Crystal & Space group & System & Theory & Remark & Result \\
\hline
transition state for diffusion of O into the TiN(100) surface & - & 1.4 O atoms per nm², between the lowest-energy surface and subsurface (depth ≤ 2.15 Å) sites & rev-vdW-DF2 & - & frozen-host vibration frequency of the oxygen atom for the softer of its two modes transverse to the path 396 cm-1; wavenumber ν̃ of the higher of two localised O modes across the path in a static lattice 542 cm-1 \\
lone F ad-atom on Al(100) & - & - & transition-state theory on PBEsol with r2SCAN+rVV10's prefactor & the same calculation in r2SCAN+rVV10 missed its lab check on barriers & hop frequency per pathway in the easiest direction at 25 °C 2.3e+09 s⁻¹; hop frequency per pathway in the easiest direction at 100 °C 1.2e+10 s⁻¹; hop frequency per pathway in the easiest direction at 250 °C 8.2e+10 s⁻¹; hop frequency per pathway in the easiest direction at 400 °C 2.3e+11 s⁻¹ \\
β-Si3N4(0001) with 6.0 NH2 and 6.0 NH per nm² & - & band of the symmetric C-H stretch of CH3 bonded to N (3 modes per cell) at the reacting site before the step N-Hf(NH2)(NMe2)2* + NH3 → N-Hf(NH2)2(NMe2)* + HNMe2 (earlier: Hf(NMe2)4 binds at N-H and loses NMe2 as HNMe2, then NH3 replaces the grafted group's NMe2 with NH2, releasing HNMe2), 1.5 nm² cell & PBEsol & not checked against measurements; rough, from few k-points & IR intensity per cell summed over both in-plane directions 540 km/mol \\
O vacancy near the SiO₂/polar-Al₀.₂₅Ga₀.₇₅N interfaces & - & 5.6 Å inside a-SiO₂, from interface 1, the metal face (0001) of Al₀.₂₅Ga₀.₇₅N against SiO₂, at a 2-fold Si-coordinated site & TASK & one site in one model; shallow levels aren't counted & charge state with minimum formation energy at the Al₀.₂₅Ga₀.₇₅N VBM 2 e; q (E_F at Al₀.₂₅Ga₀.₇₅N CBM) 0.00 e \\
Cl-covered Au(111) at a coverage of 6.9 Cl atoms/nm², starting from the clean surface & - & removal of one surface atom as AuCl(g), A = 0.87 nm² per surface cell & r2SCAN+rVV10 & not checked against measurements; a rebuilt layer, which a real surface needn't reach; an upper bound & energy of removal at the most favourable site found, using surface ligands where any are needed 3.10 eV \\
wurtzite GaN & P63mc & interstitial Rh, charge +2, spin 1/2, about Cs symmetry, nucleus: Ga with 4 N at 1.82 to 2.11 Å and 1 Rh at 2.30 Å, 2.3 Å from the atom with the most spin, mean of 2 alike & r2SCAN on HSE06 geometries & the isotropic part lacks core polarization; in a test radical the isotropic part was over 25% off the all-electron value & isotropic hyperfine parameter a(⁶⁹Ga) -33.0 MHz; ⁶⁹Ga anisotropic hyperfine parameter b (A∥ = a + 2b) 2.41 MHz \\
bare Ru(0001) & - & band of the symmetric Ru-C stretch of CH bonded to two C and Ru (mixed with the skeletal bend at CH bonded to two C and Ru; one mode per cell) at the reacting site before the step C5H5* → C5H4* + H* (earlier: Cp is adsorbed alone), 1.0 nm² cell & rev-vdW-DF2 & - & average bond length for the stretching mode 2.284 Å \\
HfO₂(001) (monoclinic, hydroxylated, bridging OH at 7.6 nm⁻²) & - & surface Hf atom (bonded to 6 O, and to F of the adsorbate; 0.9 Å below the adsorbate-free surface's top heavy atom; one of 2 alike) beside reacted F2 (split into 2 × F (on Hf)), surface coverage 0.95 nm⁻² & HSE06 ΔSCF on r2SCAN+rVV10 geometries & its lab check passed, but had no case like this; other products may be lower; less sure for a transition metal in a compound & Hf 4f7/2 CLS relative to the substrate component -0.13 eV \\
amorphous In-Zn mixed oxide with a molar In-to-Zn ratio of 1:3 & - & In atom (bonded to 5 O and 1 H; to 5 O without the defect; 2.22 Å from the defect) at interstitial H (charge -1; as H on metal; nearest metals Zn at 1.6 Å, Zn at 1.9 Å, In at 2.2 Å, Zn at 3.0 Å and Zn at 3.1 Å) & r2SCAN & such values missed their lab check, which had only other elements; a learned potential made the glass; usually not the lowest form at this charge & ¹¹⁵In quadrupolar coupling constant C_Q 254 MHz; electric field gradient asymmetry parameter 0.40 \\
wurtzite aluminum nitride & P6₃mc, #186 & N-site vacancy next to a B substitutional on Al (VN–BAl), total magnetic moment 0 μB for q = +1 and 1 μB for q = 0 & HSE06 + one-dimensional multiphonon theory & other routes probably dominate; such values missed their lab check badly, and real capture can be far faster & electron capture cross section by direct multiphonon emission at 300 K for the defect in charge state +1 2.7e-16 cm²; electron capture cross section by direct multiphonon emission at 150 K for the defect in charge state +1 5.4e-16 cm²; electron capture cross section by direct multiphonon emission at 450 K for the defect in charge state +1 1.9e-16 cm²; direct multiphonon electron capture coefficient at 300 K for the defect in charge state +1 5.8e-09 cm³/s; activation energy of the electron capture cross-section near 300 K, charge state +1 -0.02 eV \\
cubic calcium fluoride & - & Y substitutional on Ca next to an O substitutional on F (YCa–OF), charge 0, C3v symmetry, local vibrational mode: the highest of 2, mainly a stretch of Y-O & r2SCAN & - & change in harmonic vibrational frequency upon ¹⁸O labeling of the ¹⁶O atom of the defect -25.2 cm-1 \\
simulation model 2 of a non-crystalline SiO₂ layer over non-crystalline InGaZnO₄ & - & In atom (bonded to 6 O at 2.11 to 2.48 Å; 3.6 Å from the defect's centre; 0.3 Å into the amorphous InGaZnO4 from the interface) at an O vacancy with added H (charge +3; 0.6 Å into the amorphous InGaZnO4 from the interface) in a stack & HSE06 ΔSCF & atoms' shifts narrowly missed their lab check; one small model of the interface; includes a wider rearrangement of the stack; atoms move off their sites; the passivant doesn't stay bonded at the defect & E_B(In 3d, with defect) − E_B(In 3d, same atom without defect) 1.24 eV \\
hydrogen-passivated germanium (001) surface with 2×1 periodicity & - & reaction Cl(g) + H* → HCl(g) (abstraction by a radical) at a surface Ge atom, lateral cell area of 2.56 nm² & r2SCAN+rVV10 & not checked against measurements; an electron probably moves on adsorption; other bonds change too; the surface has already gained unpaired spins & adsorption energy before reaction (negative if bound) -1.83 eV \\
bare MgO(100) & - & ordered monolayer of the thiol C4H10S (R-SH → RS* + H*, R = butyl, H* on a surface anion), 3.25 molecules per nm², 2 per cell & rev-vdW-DF2 & protons moved, so the layer isn't quite the equation's product & number of gauche defects in the chains 0 per cell; mean number of surface anchoring bonds 1 per molecule; mean S_ads–Mg_surf bond length 2.71 Å \\
bare β-Ga2O3(010) & - & etch step COF2(g) → COF (on 1 Ga and 1 O) + F (on 2 Ga), with the surface's Ga-O parted (COF2 breaking its C-F bond), 1.37 nm² cell & r2SCAN+rVV10 & not checked against measurements; the surface is metastable, as it has a lower form & reactant adsorption energy (negative if bound) -0.91 eV; E(product) − E(separated reactants) -3.64 eV \\
In₂O₃ with an amorphous structure & - & In atom (with a share of the trapped electrons; neighbours O at 2.13, 2.23, 2.27 and 2.31 Å; nearest metal In at 2.85 Å; 1.89 Å from the defect) at an O vacancy holding one H (charge -1; as H on metal; the missing O was bonded to 3 In; nearest metals In at 1.7 Å, In at 1.9 Å, In at 2.2 Å, In at 3.3 Å and In at 3.7 Å) & r2SCAN ΔSCF & not checked against measurements; a learned potential made the glass; the structure isn't a minimum in HSE06; it may ionize in a larger cell; metals trap two of the electrons, and in HSE06 such forms are almost never as stable as charge +1; without the cell's charged background, about 0.2 eV higher per unit of positive charge & ΔBE(In 3d) relative to the In mean in the defect-free film -0.15 eV \\
α-cristobalite SiO₂(101) surface with 4.9 single silanol groups per nm² & - & band of the symmetric Si-O stretch of O bonded to two Si (mixed with the symmetric Si-C stretch of CH3 bonded to Si; motion of the slab's own bonds; one mode per cell) at the reacting site after the step O-H* + SiMe2(NMe2)2 → O-SiMe2(NMe2)* + HNMe2, A_cell = 1.6 nm² & rev-vdW-DF2 & the product may have lower forms & average bond length for the stretching mode 1.640 Å \\
the reaction cyclo[CCHCHCHCHCHCHCH]* → CHCHCHCHCHCCHCH* on Al/Cu-terminated η2-CuAl(001) (axes b < c < a) & - & - & rev-vdW-DF2 & not checked against measurements & Δ_rE for separately adsorbed species 0.13 eV \\
anatase-type TiO₂ containing 1 oxygen vacancy and 2 Ti-site Er for every 12 formula units & - & space group P1, fully optimized lattice, most stable atomic arrangement found, axes referred to ideal anatase with a ≤ b & LDA & the same calculation in r2SCAN+rVV10 missed its lab check & soft-mode fraction of the ionic dielectric constant along a 0.10; ratio of the soft-mode dielectric strength to the ionic permittivity along c 0.15 \\
3C-silicon carbide & F4̄3m, #216 & Au substitutional on Si (AuSi), 3C polytype, charge 0, spin 3/2, about Td symmetry, nucleus: C with 4 Si at 1.88 to 1.89 Å, 4.78 Å from the atom with the most spin, mean of 12 alike & DD-PBE0 on HSE06 geometries & - & A_iso(¹³C) 5.21 MHz; ¹³C anisotropic hyperfine parameter b (A∥ = a + 2b) 1.34 MHz; net spin within the atom's Voronoi cell 0.035 electrons \\
elementary step Si₂H₆* → SiH₃SiH₂* + H* on the Si termination of TaSi₂(101̄2) at 6.5 nm⁻² I precoverage & - & lateral cell area: 1.53 nm² & RPBE//rev-vdW-DF2 & not checked against measurements; the surface itself rearranges; an adsorbed state may be short-lived; the search may have missed a lower arrangement of the layer & Δ_rE for separately adsorbed species 1.71 eV \\
amorphous phase of In-Ga-Zn-O with 5:1:3 cation stoichiometry & - & O atom (bonded to 1 In, 1 Ga and 2 Zn at 1.85 to 2.17 Å) (the lower in coupling of 2 such), defect-free, melt-quenched sample 5 & r2SCAN & such values missed their lab check; a learned potential made the glass & ¹⁷O NMR quadrupolar coupling parameter C_Q -2.71 MHz; electric field gradient asymmetry parameter 0.16 \\
ScI3 adsorbed on Al/Sc-terminated Al3Sc(111) precovered with 10.3 Sc per nm² & - & 1.16 nm² cell & rev-vdW-DF2 & this method missed its lab check on clean surfaces; an adsorbed state may be short-lived; it may split as it lands & binding energy to the surface (negative if bound) -4.35 eV; coverage-induced change in adsorption energy from the clean surface (positive if weaker) -0.75 eV \\
La substituting for Hf at the 180° domain wall on (010) in ferroelectric orthorhombic (Pca2_1) HfO₂ & - & with the tetragonal pattern reversed and the polar layers in register, which is locally Pbca, at -2% biaxial strain across the polar axis, charge -1, defect at (0, 0, 0) of the non-polar parent's cell, one defect per 52 Å² of wall & r2SCAN on r2SCAN+rVV10 geometries & not checked against measurements; uncorrected for its images' field, which can attract the wall & domain-wall binding energy of the defect (positive = bound) 0.066 eV; magnitude of ΔE between the domains on either side of the wall 0.001 eV \\
clean Ge(001)-2×1 & - & reaction PH2C(CH3)3(g) → PHC(CH3)3* + H* (dissociative adsorption) at the two atoms of one dimer (bare Ge and bare Ge), 2.56 nm² cell & transition-state theory on r2SCAN+rVV10 & this method missed its lab check on barriers & log10 k (s⁻¹) for barrier crossing from the adsorbed state, 300 °C 5.8; log10 k (s⁻¹) for barrier crossing from the adsorbed state, 400 °C 6.8; log10 k (s⁻¹) for barrier crossing from the adsorbed state, 500 °C 7.6 \\
Ti₂CN & I4₁/amd, #141 & interstitial Li diffusion, ordered phase of the alloy & RPBE on r2SCAN geometries & not checked against measurements & migration barrier E_m (∥ [100]) 1.35 eV; barrier to long-range 3D migration 1.43 eV; formation energy of the highest transition state for Li migration, referenced to bulk Li 5.32 eV \\
vanadium aluminum carbide & P6₃/mmc, #194 & Mn substitutional on Al (Mn_Al) & RPBE on r2SCAN geometries & not checked against measurements & dissolution energy of Mn with elemental bulk Mn and Al as reference states 0.92 eV \\
amorphous Ga-Zn mixed oxide with a molar Ga-to-Zn ratio of 1:5 & - & O atom (bonded to 1 Ga and 2 Zn; 3.51 Å from the defect) at an O vacancy (charge 0; the missing O was bonded to 2 Ga and 1 Zn; nearest metals Ga at 1.6 Å, Ga at 1.8 Å, Zn at 2.5 Å, Zn at 3.0 Å and Zn at 3.4 Å) & LAK on r2SCAN geometries & such values missed their lab check; a learned potential made the glass & ¹⁷O NMR quadrupolar coupling parameter C_Q 5.27 MHz \\
dissociation of adsorbed BHF₂ into adsorbed BHF and F on Rh(100) & - & - & rev-vdW-DF2 & not checked against measurements & Δ_rE for separately adsorbed species 0.50 eV \\
the reaction MoF6* → MoF5* + F* on Mo(110) precovered with 10.7 CO per nm² & - & 1.12 nm² cell & harmonic transition-state theory on r2SCAN+rVV10//rev-vdW-DF2 & the same calculation in rev-vdW-DF2 missed its lab check on clean surfaces' barriers; any barrier to entering the layer is left out; may be too fast, as any rise to the separated fragments isn't counted & log10 of the reactive sticking coefficient at 300 °C, neglecting site blocking by the layer 0.0 \\
rutile germanium dioxide & - & Os substitutional on Ge (OsGe), charge +1, spin 3/2, about D2h symmetry, nucleus: Ge with 6 O at 1.85 to 1.90 Å, 3.47 Å from the atom with the most spin, mean of 4 alike & DD-PBE0 on HSE06 geometries & the ground state is unsure; the isotropic part lacks core polarization & ⁷³Ge isotropic HF parameter a -0.81 MHz; b(⁷³Ge) (hyperfine tensor with A∥ = a + 2b) -0.13 MHz \\
zirconium trialuminide & I4/mmm, #139 & freestanding 0.44 nm (101) film, D0₂₃ structure, symmetric Al-terminated slab of 9 layers, cut 0.49 Å above the next Al atomic plane, T = 300 K, transport direction [010] & RPBE on rescaled r2SCAN geometries & not checked against measurements; the relaxation wasn't fully converged; functionals differ widely on its moments & conductance per unit width in the ballistic limit 3.24 G₀/nm; ballistic conductance normalised to cross-sectional area 0.566 ×10¹⁵ S/m²; ballistic conductance per unit area relative to bulk 1.32; electrical conductivity normalized to the bulk value for the same constant relaxation time 0.524 \\